reaction MoCl5(g) + 5/2 CH3OH(g) → Mo(s) + 5/2 HCHO(g) + 5 HCl(g), per Mo atom deposited by CCSD(T) with measured sublimation enthalpies -> ΔHr at 298 K 1.39 eV
reaction Ru(Me-amd)2(CO)2(g) + 2 AlH3(N(CH3)3)(g) → Ru(s) + 2 AlH2(Me-amd)(g) + 2 N(CH3)3(g) + 2 CO(g) + H2(g), Me-amd: N,N'-dimethylacetamidinate by CCSD(T) with measured sublimation enthalpies -> ΔHr at 298 K -0.14 eV